Simulation summary

r2SCAN+rVV10//rev-vdW-DF2 predicts that solid C2H10BN (SMILES [BH3-][NH+](C)C) (molecular crystal, space group P21/c, 4 formula units per primitive cell) (remark: the same calculation in rev-vdW-DF2 missed its lab check on differences between like compounds) has a static energy of sublimation ΔE_sub, phonons and molecular vibrations excluded of 81.7 kJ mol⁻¹ and a molar enthalpy of sublimation at T = 298 K of 76.3 kJ mol⁻¹.

RPBE//rev-vdW-DF2 predicts that the CHCHCHCHCHCC/Mo(110) adsorption system (remark: the same calculation in rev-vdW-DF2 missed its lab check) has a ΔEf [CH4(g)/H2(g) reference] of 7.46 eV.

harmonic transition-state theory on RPBE//rev-vdW-DF2 gives the CH2N_ads → HCN_ads + H_ads step on the Ru/Si-terminated surface of CsCl-type RuSi(110) a log10 of the forward rate constant in s⁻¹ at 200 °C of -0.7, a log10 of the forward rate constant in s⁻¹ at 300 °C of 1.8, a log10 of the forward rate constant in s⁻¹ at 400 °C of 3.5 and a lg(k_rev/s⁻¹) at 300 °C, site-normalised, unit coverages of 5.3.

HSE06 gives Y on Zn's site in wurtzite ZnO [P63mc] (with the pure elements as reservoirs) (remark: a hybrid suits this metal reservoir poorly; not checked against measurements) a defect formation energy at mid-gap of -4.86 eV, a defect charge state q (EF at midgap) of 1 e and a formation energy E_f of the defect with charge +1 for a Fermi level at the top of the valence band of -6.13 eV.

PBEsol predicts that the Ruddlesden–Popper (RP) compound Ca3Ti2O7 (orthorhombic Cmc2_1, stress-free, axes of the undistorted Ruddlesden-Popper cell, a ≤ b) has an a of 3.827 Å, a b lattice parameter of 3.827 Å, a unit-cell dimension c of 19.256 Å and a volume per formula unit of 140.99 Å^3.

rev-vdW-DF2 gives dicobalt hexacarbonyl tert-butylacetylene adsorbed on bare Rh(111) (coverage 1.01 per nm², intact) (remark: the same calculation in r2SCAN+rVV10 missed its lab check; at best metastable, as a reacted form is lower in r2SCAN+rVV10) an adsorbate binding energy Eb (more negative = stronger binding) of -4.26 eV.

ωB97M-V/C-PCM//B3LYP-D4 gives Ge-Si bond breaking by NH2O⁻(aq) in SiGe modeled as a GeH2(SiH3)-SiH3 cluster (1 M etchant, +3 explicit H2O, direct reaction, no adduct formed) (remark: this method missed its lab check; ωB97M-V's barriers for Ge and SiGe are far above those from measured etch rates) a ΔG‡ at 25 °C (maximum rise in G from the reactants or any prior minimum) of 117.2 kJ mol⁻¹ and a log₁₀(k_TST/s⁻¹) per bond (25 °C, [etchant] = 1 M) of -7.7.

rev-vdW-DF2 with spin-orbit coupling gives a 5-layer stack of MoS2 in AbA CaC BcB CbC BaB stacking (site letters run upward through the stack, cations lowercase and anions uppercase) (remark: not checked against measurements) a Γ-point valence band edge referenced to the upper vacuum level of -5.554 eV, a fraction of the VBM state localized on layer 1 from the bottom of 16 %, a fraction of the VBM state localized on layer 2 from the bottom of 43 %, a fraction of the VBM state localized on layer 3 from the bottom of 28 %, a fraction of the VBM state localized on layer 4 from the bottom of 11 % and a fraction of the VBM state localized on layer 5 from the bottom of 2 %.

transition-state theory on r2SCAN+rVV10 predicts that the reaction Ru(tmm)(CO)3 → Ru(tmm)(CO)2* + CO (Ru(tmm)(CO)3 = tricarbonyl(trimethylenemethane)ruthenium) at a full inhibitor layer of butanethiol (bound by BuSH + OH* → C4H9S* + H2O; 3.3 per nm²) on amorphous HfO2 with 6.7 OH per nm² (1.19 nm² cell, gas at 10 Pa) (remark: not checked against measurements; a structure isn't fully relaxed; from a constrained structure, not a true saddle; one patch of a glass that a learned potential made; with estimated vibrations) has a log10(A / s⁻¹) for the reaction from the adsorbed state at 250 °C of 13.2 and a log10 of the rate constant from the adsorbed state in s⁻¹ at 250 °C of -23.5.

RPBE gives atomic O adsorbed on TiN(111), with a full layer of NH in the places of the next N (surface concentration 1.08E14 cm-2) (remark: an idealized termination; a bond of the surface opens) a d_min(O_ads-Ti_surf) of 1.66 Å.

RPBE predicts that Au_6 on β-Mo2N-structured tetragonal W2N(001), bare surface (lowest total energy among the structures sampled, no cluster-surface reaction) (remark: the same calculation in r2SCAN+rVV10 missed its lab check; the surface is metastable, as it has a lower form; the flat form isn't level) has an average adatom–adatom binding energy per atom of the cluster, isolated-adatom reference (positive = attractive) of -0.17 eV, a dissociation energy for loss of one atom as an isolated adatom of -0.57 eV, a formation energy per atom with respect to bulk metal of -0.48 eV, a per-atom atomisation energy of the adsorbed cluster into gas-phase atoms, leaving the clean slab of 2.94 eV and a fragmentation energy, N → 3 + 3 atoms, both fragments adsorbed of 0.25 eV.

B2GP-PLYP-D3(BJ)//ωB97X-D3(BJ) gives the gas-phase dissociative electron attachment e⁻ + Zr(OEt)2 → Zr(OEt)⁻ + OEt (remark: not checked against measurements; a ground state's spin is unsure; spin-contaminated; a structure keeps a stray imaginary mode) a thermochemical threshold Eth(0 K) of 4.74 eV.

HSE06 ΔSCF on r2SCAN geometries gives an In atom (with a share of the trapped electrons; neighbours O at 2.06, 2.11, 2.14 and 2.25 Å; nearest metal Ga at 2.77 Å; 1.98 Å from the defect) at an O vacancy (charge 0; the missing O was bonded to 2 In, 1 Ga and 1 Zn; nearest metals Ga at 1.5 Å, Zn at 1.8 Å, In at 2.0 Å, In at 2.5 Å and Zn at 3.3 Å) in InGaZnO4 (amorphous, quench rate = 3 K/ps) (remark: not checked against measurements; a learned potential made the glass) a ΔEB(In 3d) with respect to the pristine-film In average of -0.17 eV.

ωB97M-V/SMD//B3LYP-D4 gives the breaking of the Ga-P bond in a cluster model of GaP, Ga(OH)2(H2O)-PH2, on reaction with HF in the aqueous phase (with 4 extra explicit water molecules and 1 M etchant, route where the new group first attaches to the metal) (remark: this method missed its lab check; the metal has fewer neighbors than in many solids, so may react far more easily than its film; the metal may hold too few waters; ωB97M-V's barriers on metals are below measured ones) a ΔG‡ at 25 °C (maximum rise in G from the reactants or any prior on- or off-path minimum) of 73.3 kJ mol⁻¹ and a log₁₀(k_TST/s⁻¹) per bond (25 °C, [etchant] = 1 M) of -0.1.

TASK on r2SCAN geometries gives InGaZnO4 (R3m) with W on 6.25% of the In sites (7.7×10²⁰ cm⁻³) (crystal with Ga and Zn in separate layers, periodic array of neutral dopants, at the undoped r2SCAN lattice, site symmetry 3m, no spin-orbit coupling) (remark: not checked against measurements; dopant states pin the Fermi level, so the carrier count is an estimate) a ΔE on doping (lowest sublevel of the split CB edge, majority spin) of -0.046 eV, a spectral weight of the lowest CBM-derived majority-spin level of 81 %, a ΔE on doping (2nd-lowest sublevel of the split CB edge, majority spin) of 0.289 eV and a spectral weight of the second-lowest level into which the conduction band edge splits (majority spin) of 18 %.

PBEsol (partly with r2SCAN force constants) + T-matrix and Boltzmann transport predicts that a Ru_Al center in zinc blende aluminum arsenide [F-43m] (defect charge +1, concentration 1e20 cm⁻³, carrier-phonon scattering not included) (remark: the same calculation in r2SCAN missed its lab check on dopants that give free carriers; the defect's scattering is probably a little low) has a kL (T = 200 K) of 51.9 W m-1 K-1, a kL (T = 400 K) of 28.8 W m-1 K-1 and a kL (T = 600 K) of 19.8 W m-1 K-1.

rev-vdW-DF2//r2SCAN+rVV10 gives the reaction O-[C3H9Si]* + Ir(acac)3 → O-Ir(acac)2* + [C3H9Si]acac (Ir(acac)3 = tris(acetylacetonato)iridium) at a full inhibitor layer of (dimethylamino)trimethylsilane (bound by SiMe3(NMe2) + H* → SiC3H9* + C2H7N; 2.8 per nm²) on amorphous SiO2 surface with an OH density of 4.1 nm⁻² (surface cell area 1.45 nm²) (remark: not checked against measurements; from a constrained structure, not a true saddle; one patch of a glass that a learned potential made; the slab has a lower form) a ΔETS (vs. separated reactants) of 4.40 eV.

transition-state theory on r2SCAN+rVV10 predicts that one Kr atom in amorphous Si4O5N2 (at one cell's bottleneck, in a ring of 6 Si, 3 N and 3 O atoms, centred 1.98 Å from the nearest atom of the undisturbed glass, closest contact Kr to O 2.69 Å) (remark: not checked against measurements; a learned potential made the glass; uncertain by an order of magnitude or more; a real film may be far more permeable) has a log10 P at 25 °C for that cell (dilute-gas permeability P in mol/(m·s·Pa)) of -57.3, a log10 P at 200 °C for that cell (dilute-gas permeability P in mol/(m·s·Pa)) of -41.4, a log10 P at 400 °C for that cell (dilute-gas permeability P in mol/(m·s·Pa)) of -33.4 and a log10 P at 900 °C for that cell (dilute-gas permeability P in mol/(m·s·Pa)) of -25.2.

optB88-vdW//rev-vdW-DF2 predicts that Al(CH3)2F on Al/Co-terminated CoAl(110) (remark: the same calculation in rev-vdW-DF2 missed its lab check; some starts fell apart, so it may be short-lived) has an adsorption energy ΔE_ads (exothermic negative) of -1.33 eV and a formation energy relative to Al(s), CH4(g), HF(g) and H2(g) of -1.67 eV.

HSE06-D3(BJ)//r2SCAN+rVV10 predicts that the reaction PH2* + H* → PH* + H2(g) (elimination from an adsorbed fragment; the group's H leaves with the other site's H) at two neighbouring rebonded atoms at a step's foot (Si-PH2 and Si-H) on Si(001)-(2×1) with SB steps having rebonded edges and H passivation away from the reaction site (4.73 nm² supercell) (remark: not checked against measurements; the path's product lies well above the lowest; the saddle may be that of another motion) has a barrier for the back reaction of the adsorbed products of 0.05 eV.

HSE06 predicts that Ar diffusing interstitially in A-lanthana (path: the lowest for long-range travel within one plane, charge 0) (remark: a rival form or path lies close; not checked against measurements) has a volume of migration, defined as +∂Em/∂p of 24.8 Å^3, a rate of change of the diffusion barrier with equibiaxial tensile strain in the (001) plane of 261 meV/%, a min. dE_m/dε over orientations (uniaxial stress ∥ [100], tensile ε > 0) of -26 meV/% and a max. dE_m/dε over orientations (uniaxial stress ∥ [100], tensile ε > 0) of 152 meV/%.

PBEsol ΔSCF on r2SCAN+rVV10 geometries gives an S atom (bonded to H and C, and to Ni of the surface) of intact adsorbed BuSH on bare NiAl(110) (coverage 1.08 per nm²) (remark: not checked against measurements) a core-level S 2p3/2 binding-energy shift (relative to S bonded to H and C in gaseous BuSH, after adding the adsorbate-free surface's work function) of -0.65 eV.

r2SCAN-D4//ωB97X-D3(BJ) gives gaseous Co(NH2)(CO)2 (remark: the singlet is spin-contaminated, so the true gap may be twice this; a ground state's spin is unsure) a relative energy of the singlet (triplet taken as zero) of -3.6 kJ mol⁻¹.

r2SCAN predicts that an O atom (bonded to 1 In, 1 Ga and 1 Zn; 2.92 Å from the defect) at an O vacancy (charge +2; the missing O was bonded to 2 In, 1 Ga and 1 Zn; nearest metals In at 2.1 Å, Ga at 2.2 Å, Zn at 2.5 Å, Zn at 3.6 Å and In at 3.6 Å) in amorphous 1:3:2 indium-gallium-zinc oxide (remark: not checked against measurements; a learned potential made the glass; without the cell's charged background, about 0.2 eV higher per unit of positive charge; with the core hole its sign may differ) has an initial-state O 1s core-level shift (CLS) from the mean O binding energy in the defect-free film of 0.02 eV and an initial-state O 1s core-level binding energy shift relative to the same atom in the defect-free structure of 0.23 eV.